Calculated properties

At the r²SCAN level, an In atom (bonded to 6 O; 3.37 Å from the defect) at an O vacancy holding one H (charge -1; as H on metal; the missing O was bonded to 1 In, 1 Ga and 1 Zn; nearest metals Zn at 1.8 Å, In at 2.4 Å, Ga at 2.8 Å, In at 2.9 Å and Zn at 3.0 Å) in low-density a-InGaZnO4 (ρ = 5.53 g/cm³) (remark: not checked against measurements; a learned potential made the glass; metals trap two of the electrons, and in HSE06 such forms are almost never as stable as charge +1; includes a lasting rearrangement of the glass; without the cell's charged background, about 0.2 eV higher per unit of positive charge; with the core hole its sign may differ) shows an initial-state chemical shift of the In 1s binding energy from its mean in the defect-free film of -0.14 eV and a change in the atom's initial-state In 1s binding energy on introducing the defect of 0.09 eV.